Ru(tmm)(CO)3 adsorbed on Ru(0001) precovered with 3.1 tmm per nm², 1.59 nm² cell, tmm: trimethylenemethane by r2SCAN+rVV10//rev-vdW-DF2 (remark: the same calculation in rev-vdW-DF2 missed its lab check on clean surfaces; an adsorbed state may be short-lived; it binds differently on the clean surface) → change in adsorption energy from the clean surface (positive if weaker) 3.42 eV
MoCl4 adsorbed on Mo(110) with an O precoverage of 10.7 nm⁻², surface cell area 1.12 nm² by rev-vdW-DF2 (remark: this method missed its lab check on clean surfaces; it may split as it lands; a ligand has nearly left the adsorbed molecule; an adsorbed state may be short-lived; the layer has a lower arrangement that the search missed) → change in adsorption energy from the clean surface (positive if weaker) 2.83 eV